trigonal MnFe in P-3m1, #164; DFT (r2SCAN); density of states within about 0.2 eV of the Fermi level: 1.137 states/eV per atom; mean Fermi velocity: 3.190 10⁵ m/s
tetragonal La5InSe4 in I4/m, #87; r2SCAN+SOC; density of states within about 0.2 eV of the Fermi level: 0.452 states/eV per atom
Sr2TcO4, (001)-oriented film, ca. 13 Å thick, outermost strontium exchanged for calcium; DFT (PBEsol); density of states within about 0.2 eV of the Fermi level: 0.376 states/eV per atom
tetragonal Co2PtNi2Al5 in P4/mmm, #123, (101) facet, slab thickness = 5.5 Å; hybrid DFT (HSE06); density of states within about 0.2 eV of the Fermi level: 0.236 states/eV per atom; spin polarisation near the Fermi level: -7.30 %; largest spin moment on one atom: 1.849 μB
rhombohedral V3C2 in R-3c, #167; hybrid DFT (HSE06); density of states within about 0.2 eV of the Fermi level: 0.478 states/eV per atom
hexagonal rhenium trioxide in P6/mmm, #191; DFT (r2SCAN); density of states within about 0.2 eV of the Fermi level: 0.192 states/eV per atom; mean Fermi velocity: 7.595 10⁵ m/s
cubic HfFePtAl in F-43m, #216, (110) facet, slab thickness = 4.4 Å; DFT (PBEsol); density of states within about 0.2 eV of the Fermi level: 0.808 states/eV per atom; largest spin moment on one atom: 1.127 μB
tetragonal MnNi3 in I4/mmm, #139, (100) facet, slab thickness = 5.3 Å; hybrid DFT (HSE06); density of states within about 0.2 eV of the Fermi level: 0.245 states/eV per atom; spin polarisation near the Fermi level: -19.77 %; largest spin moment on one atom: 4.193 μB
orthorhombic CaYCu2Ga4 in Amm2, #38; DFT (PBEsol); density of states within about 0.2 eV of the Fermi level: 0.291 states/eV per atom
monoclinic NbWS3Se in Pm, #6; optB88-vdW; density of states within about 0.2 eV of the Fermi level: 0.451 states/eV per atom
Ta4WRu, (110)-oriented film, ca. 9 Å thick, outermost ruthenium exchanged for cobalt; HSE12s (remark: doubtful); density of states within about 0.2 eV of the Fermi level: 0.537 states/eV per atom
cubic ScPdCuSn in F-43m, #216; BLYP; density of states within about 0.2 eV of the Fermi level: 0.374 states/eV per atom; mean Fermi velocity: 5.547 10⁵ m/s
Sc3BiTe2 in Immm, (001) surface, 18.6 Å film; hybrid DFT (HSE06); density of states within about 0.2 eV of the Fermi level: 0.592 states/eV per atom
HfTi2N2 in Immm; DFT (r2SCAN); density of states within about 0.2 eV of the Fermi level: 0.388 states/eV per atom
Ti4C3O in R-3m, (11-20) surface, 4.6 Å film; MS0; density of states within about 0.2 eV of the Fermi level: 0.302 states/eV per atom
tetragonal Mg2ScZn in P4mm, #99, (110) facet, slab thickness = 17.8 Å; DFT (r2SCAN); density of states within about 0.2 eV of the Fermi level: 0.644 states/eV per atom